First-principles data

Within DFT (LDA), Ru3Cu in Pmm2 is found to have an average DOS within approximately ±0.2 eV of the Fermi level of 1.223 states/eV per atom and an average band velocity magnitude at E_F of 2.853 10⁵ m/s. Within DFT-PBEsol, orthorhombic ordered PbS0.2Te0.4Se0.4 in Imm2 (+1% uniaxial strain along [010]) is found to have an atomic volume of 30 Å^3/atom. HfAgSi2 in P4/nmm was studied in DFT (r2SCAN), where its average DOS within approximately ±0.2 eV of the Fermi level equals 0.383 states/eV per atom, its modulus of rigidity (Hill average) equals 75.41 GPa, its VRH Young's modulus equals 189.4 GPa, its C11 equals 225.4 GPa, its C12 equals 114.6 GPa and its C13 equals 83.43 GPa. Within SCAN, M'-LuTaO4 (-0.75% biaxial strain in the (010) plane) is found to have a calculated energy gap of 4.5 eV. Mn2CrGeS6 in R3 was studied in DFT-PBEsol, where its transverse acoustic velocity v_T in polycrystalline form equals 3.716 km s⁻¹ and its Debye temperature from elastic constants equals 491.8 K. tetragonal Fe2NiZnC in P4/mmm (spins parallel) was studied in DFT-PBEsol, where its average DOS within approximately ±0.4 eV of the Fermi level equals 0.837 states/eV per atom, its DOS spin polarization near E_F equals -41.88 % and its maximum spin magnetic moment on a single atom equals 1.348 μ_B. Within PET-OMat-S (machine-learned potential), HfZrW4Mo2C6 in Pm is found to have a modulus of rigidity (Hill average) of 126.2 GPa, a VRH Young's modulus of 330.3 GPa, a Voigt-Reuss-Hill Poisson ratio ν_VRH of 0.308, an aggregate compressional wave velocity V_P of 6.005 km s⁻¹, a transverse acoustic velocity v_T in polycrystalline form of 3.161 km s⁻¹ and a Debye temperature from elastic constants of 460.7 K. Within DFT-PBEsol, hexagonal LaSH in P-6m2 (at 9 GPa) is found to have a hole effective mass (harmonic mean over directions) of 0.380 mₑ.